DFT results

ordered Zr<sub>3</sub>Ga<sub>0.5</sub>Al<sub>0.5</sub> [P-6m2, No. 187] | hybrid DFT (HSE06) | N(E) within ~0.2 eV of E<sub>F</sub> 0.586 states/eV per atom
TiZnAl [P6<sub>3</sub>/mmc, No. 194], -1% uniaxial strain along [1-100] | BLYP (remark: doubtful) | N(E) within ~0.2 eV of E<sub>F</sub> 0.524 states/eV per atom
Ti4Mo3 [I4/mmm] | DFT (r2SCAN) | N(E) within ~0.2 eV of E<sub>F</sub> 1.366 states/eV per atom
CoRu [R-3m, No. 166], at 9 GPa | DFT-PBEsol | N(E) within ~0.2 eV of E<sub>F</sub> 1.319 states/eV per atom | average Fermi velocity 4.163 10⁵ m/s
Mn<sub>2</sub>CoAl<sub>3</sub> [P4/mmm, No. 123], -1.5% biaxial strain in the (001) plane | rSCAN | N(E) within ~0.2 eV of E<sub>F</sub> 0.341 states/eV per atom | spin polarization ratio near the Fermi energy -24.10 % | largest local magnetic moment (spin contribution) 2.600 Bohr magnetons
HfZrVTe<sub>6</sub> [R3, No. 146] | DFT (LDA) | N(E) within ~0.2 eV of E<sub>F</sub> 0.545 states/eV per atom | spin polarization ratio near the Fermi energy 57.74 % | largest local magnetic moment (spin contribution) 1.372 Bohr magnetons
Ru<sub>2</sub>CoNiAl<sub>4</sub> [P4mm, No. 99] | mBEEF | N(E) within ~0.2 eV of E<sub>F</sub> 0.466 states/eV per atom
Ni3Te4 [C2/m] | DFT (LDA) | N(E) within ~0.2 eV of E<sub>F</sub> 0.581 states/eV per atom
CoNi<sub>5</sub> [C2/m, No. 12], +2% biaxial strain in the (001) plane | DFT-PBEsol | N(E) within ~0.2 eV of E<sub>F</sub> 1.354 states/eV per atom | spin polarization ratio near the Fermi energy -75.96 % | largest local magnetic moment (spin contribution) 1.743 Bohr magnetons | strain energy 11.34 meV/atom | average of the two in-plane principal stresses (tension taken as positive) 8.660 GPa
RuCu2 [P-3m1] | mBEEF | N(E) within ~0.2 eV of E<sub>F</sub> 0.752 states/eV per atom | average Fermi velocity 4.595 10⁵ m/s
V<sub>5</sub>Nb<sub>3</sub> [P4/mmm, No. 123], on the lattice of V5Mo3 | DFT-PBEsol | N(E) within ~0.2 eV of E<sub>F</sub> 1.494 states/eV per atom
Ca<sub>2</sub>Fe<sub>2</sub>N<sub>3</sub> [C2/m, No. 12], -2.4% uniaxial strain along [010], other dimensions held | DFT (r2SCAN) | N(E) within ~0.2 eV of E<sub>F</sub> 0.629 states/eV per atom | strain energy 4.643 meV/atom | longitudinal stress in uniaxial tension (+) or compression (−) -4.971 GPa
Cu2SiSe4 [I-42m], +2.4% biaxial strain in the (110) plane, other dimensions held | DFT (LDA) | N(E) within ~0.2 eV of E<sub>F</sub> 0.859 states/eV per atom
Nb2VSi2 [P4/mbm] | SCAN+rVV10 | N(E) within ~0.2 eV of E<sub>F</sub> 0.652 states/eV per atom
MnCo<sub>2</sub>Ge [Fm-3m, No. 225] | HISS | N(E) within ~0.2 eV of E<sub>F</sub> 0.373 states/eV per atom | spin polarization ratio near the Fermi energy -51.00 % | largest local magnetic moment (spin contribution) 4.212 Bohr magnetons [expt.: ordered moment 3.6 μB (L21, for Mn)]
FePt<sub>2</sub>Zn [P4/mmm, No. 123], +2.4% biaxial strain in the (001) plane | SOGGA | N(E) within ~0.2 eV of E<sub>F</sub> 0.455 states/eV per atom | average Fermi velocity 5.450 10⁵ m/s | spin polarization ratio near the Fermi energy -45.02 % | largest local magnetic moment (spin contribution) 3.003 Bohr magnetons | atomic orbital magnetic moment (most magnetic element) 0.057 Bohr magnetons | strain energy 12.35 meV/atom
Na2TcF6 [P-3m1] | vdW-DF3-opt2 (remark: doubtful: the average over energy may be far from the value at the Fermi level itself, and can even change the other way) | N(E) within ~0.2 eV of E<sub>F</sub> 1.577 states/eV per atom
NbPt2S4Se2 [C2/m], at 1.5 GPa | rev-vdW-DF2 | N(E) within ~0.2 eV of E<sub>F</sub> 0.513 states/eV per atom
AuAgPd2In [R3m], on the lattice of AuAgCu2In | DFT (r2SCAN) | N(E) within ~0.2 eV of E<sub>F</sub> 0.346 states/eV per atom
Cu<sub>2</sub>SnTe<sub>3</sub> [Imm2, No. 44], at 1 GPa | r²SCAN+D3(BJ) | N(E) within ~0.2 eV of E<sub>F</sub> 0.080 states/eV per atom
NbMo<sub>2</sub>Se<sub>2</sub>Te<sub>4</sub> [P3m1, No. 156] | DFT-PBEsol | N(E) within ~0.2 eV of E<sub>F</sub> 0.480 states/eV per atom
WPt<sub>5</sub>Pd<sub>2</sub> [Fmmm, No. 69] | DFT (LDA) | N(E) within ~0.2 eV of E<sub>F</sub> 0.873 states/eV per atom
CoNi<sub>3</sub>Pt<sub>4</sub> [I4/mmm, No. 139] | WC | N(E) within ~0.2 eV of E<sub>F</sub> 1.398 states/eV per atom | spin polarization ratio near the Fermi energy -54.41 % | largest local magnetic moment (spin contribution) 1.925 Bohr magnetons
V<sub>4</sub>PbC<sub>2</sub>As [P-6m2, No. 187] | DFT (r2SCAN) | N(E) within ~0.2 eV of E<sub>F</sub> 0.687 states/eV per atom | G<sub>VRH</sub> 87.53 GPa | Hill Young's modulus E<sub>H</sub> 223.4 GPa | single-crystal elastic constant C11 284.0 GPa | single-crystal elastic constant C12 98.73 GPa | single-crystal elastic constant C13 113.4 GPa